Computed values

formula; space group; case; functional; result; experimental value
La4Zn2Ga; R-3m, rhombohedral; -; r²SCAN+SOC; theoretical band gap Eg 0.0 eV; -
CuSnSb2; I-42d, tetragonal; -; PBEsol; "density of electronic states g(E) within roughly 0.2 eV on either side of the Fermi level 0.500 states/eV per atom; GH 8.17 GPa; E_Hill 23.35 GPa; single-crystal elastic constant C11 59.82 GPa; single-crystal elastic constant C12 53.87 GPa; single-crystal elastic constant C13 50.16 GPa"; -
Cs4InCuAs2; C2/m, monoclinic; -; r²SCAN; E_f -0.3 eV per atom; -
C12H12S4; P21/c, monoclinic; -; optB88-vdW; conduction-band effective mass 2.94 m₀; -
Sc3CoIn2; P4/mmm, tetragonal; at 5 GPa; PBEsol+SOC; theoretical band gap Eg 0.0 eV; -
La3Y3PSb5; P1; -; r²SCAN; density of electronic states g(E) within roughly 0.4 eV on either side of the Fermi level 0.129 states/eV per atom; -
chalcopyrite AgGaS2; I-42d, tetragonal; +1.2% biaxial strain in the (100) plane; r²SCAN0; "photon energy at which the absorption coefficient reaches 10 μm⁻¹ 4.269 eV; reflectivity at 589 nm 16.52 %; optical constant n at 589 nm 2.370; 589 nm extinction coefficient 0.000; optical constant n at 193 nm 2.847; 193 nm extinction coefficient 1.054"; unstrained AgGaS2 (chalcopyrite, I-42d): refractive index = 2.4
TaWCo3Cu; R3m, rhombohedral; -; r²SCAN+rVV10; E_f 0.0 eV per atom; -